Calculated properties

GeSi<sub>11</sub>C<sub>2</sub> (R3m), +1.2% equibiaxial strain in (0001) / PBEsol / unit-cell edge length a 3.675 Å / lattice constant c 63.20 Å / theoretical density 2.733 g/cm³ / nearest-neighbor distance averaged over all atoms 2.173 Å / smallest first-neighbour distance of germanium 2.315 Å / maximum distance from Ge to its first-shell neighbors 2.377 Å
YPtBi (F-43m) / LDA / Hill-averaged shear modulus G<sub>H</sub> 47.98 GPa / Young's modulus (Voigt–Reuss–Hill average) 125.2 GPa / elastic modulus C<sub>11</sub> 170.1 GPa / elastic modulus C<sub>12</sub> 75.00 GPa / elastic modulus C<sub>44</sub> 48.26 GPa / polycrystalline Poisson's ratio ν (Hill average) 0.304